First-principles data

Ni3Co2Se8 (space group C2/m) was studied in DFT (r2SCAN), where its ΔH_f equals -0.33 eV per atom.

Within r2SCAN+SOC, cubic LiCaCoH6 (lithium calcium cobalt hydride) (space group F-43m) is found to have a r2SCAN-calculated gap including spin-orbit effects of 2.51 eV.

monoclinic Li2AgI3 (lithium silver iodide) (space group Cc) was studied in r2SCAN+rVV10, where its Li–I nearest-neighbor distance equals 2.74 angstrom and its Ag–I nearest-neighbor distance equals 2.83 angstrom.

monoclinic Zn2FeTaO6 (zinc iron tantalum oxide) (space group P2_1/m) was studied in r2SCAN+U, where its energy separation to the next valence band of the same spin equals 0.00 eV.

monoclinic KBaAsS3 (space group P2_1/c) was studied in r2SCAN+rVV10, where its mean Bader charge on potassium atoms equals 0.84 e, its mean Bader charge on barium atoms equals 1.49 e, its mean Bader charge on arsenic atoms equals 0.74 e and its mean Bader charge on sulfur atoms equals -1.02 e.

Within DFT (r2SCAN), triclinic Hf2ON2 (space group P1) is found to have a formation energy relative to the convex hull of 0.0 meV atom⁻¹, a cohesive energy of the solid of 7.50 eV per atom, a density of 10.49 g/cm³ and a ΔE_f with SOC of -2.465 eV per atom.

Within DFT (r2SCAN), Tb2Fe2Si2C (space group C2/m) is found to have a DOS(E_F) of 0.33 per eV per atom.

Within DFT (r2SCAN), trigonal Ba2H3Cl (space group P-3m1) is found to have a ΔH_f of -1.25 eV per atom.